First-principles data

* PtAgAuZn in #99: DFT (r2SCAN) number of 5d electrons per platinum atom in filled states 9.3, mean energy of the filled platinum 5d states measured from the Fermi level -3.00 eV, number of 4d electrons per silver atom in filled states 9.9, mean energy of the filled silver 4d states measured from the Fermi level -4.51 eV, number of 5d electrons per gold atom in filled states 9.8, mean energy of the filled gold 5d states measured from the Fermi level -4.82 eV
* Nb2PdSn in #71: DFT (r2SCAN) unscreened Drude plasma energy 5.27 eV, minimum unscreened plasma energy over polarizations 3.39 eV, lowest plasmon frequency 19.83 eV, solar absorptance at zero transmittance 40 %, luminous transmittance T_lum for a 10 nm thin film 20 %, hyperbolic bandwidth 0.00 eV
* LaNiCuGe2 in #129: DFT (r2SCAN) average La Bader charge 1.54 e, average Ni Bader charge -0.48 e, average Cu Bader charge -0.19 e, average Ge Bader charge -0.43 e
* Tl2MgCr3F12 in R-3m: r²SCAN+U V_zz(Cr) 1.96 ×10²¹ V/m², Cr-site field-gradient asymmetry parameter 0.23, Cr NQCC (absolute value) 7.12 MHz, highest zero-field quadrupole resonance frequency of the Cr nuclei 3.59 MHz
* PtRhTe3 in #166: r²SCAN+rVV10 worst-axis ρ_0λ 31.7 ×10⁻¹⁶ Ω m²
* AgPb2Cl6 in #136: r²SCAN+rVV10 theoretical E_gap 0.0 eV
* CuAsTe in #62: DFT (r2SCAN) L* (CIELAB colour) 69, a* value 1, b* 0.00, chroma C* 1
* CaGeWO6 in #163: hybrid DFT (HSE06) theoretical E_gap 4.1 eV
* Rb3Mn2H9 in #167: DFT (r2SCAN) minimum manganese–hydrogen bond distance d_min 1.71 Å, minimum rubidium–hydrogen bond distance d_min 2.90 Å
* Zr4C2O in C2/m: DFT (r2SCAN) mean atomic volume 15 Å³/atom
* Mg3Ni2PdIn3 in P-62m: DFT (r2SCAN) interband contribution to ε_2 at 3 eV 18, interband contribution to ε_2 at 5 eV 4.8
* C14H12MnNO3 in #2: r²SCAN+rVV10 elastic stiffness C24 0.4 GPa, elastic stiffness C25 -0.7 GPa, elastic stiffness C26 -3.2 GPa, elastic stiffness C34 1.5 GPa, elastic stiffness C35 -1.4 GPa, elastic stiffness C36 -0.4 GPa
* CaMgSn2Se4 in #10: r²SCAN+rVV10 hole mass 2° off the ab-plane normal 0.20 m0, hole effective mass along b 0.34 m0, m* of holes at 2° from the a-axis 0.35 m0
* K3AmSi2O7 in #63: DFT (r2SCAN) density of states effective mass for electrons 13 m0, CB effective density of states at 300 K 1.2e+21 cm⁻³, E(next same-spin CB) − E(lowest CB) 0.00 eV, exchange splitting between the conduction band minima of the two spin channels 1.39 eV, hole eff. mass 21 m0, hole DOS effective mass 11 m0
* Ti4AlPN2 in #187: DFT (r2SCAN) interband contribution to ε_2 at 0.5 eV 62, interband contribution to ε_2 at 0.75 eV 44, interband contribution to ε_2 at 1 eV 38, interband contribution to ε_2 at 1.25 eV 30, interband contribution to ε_2 at 1.5 eV 25, interband contribution to ε_2 at 2 eV 22
* Y2IrPtIn4 in #38: DFT (r2SCAN) average Y Bader charge 1.71 e, average Ir Bader charge -1.77 e, average Pt Bader charge -1.74 e, average In Bader charge 0.02 e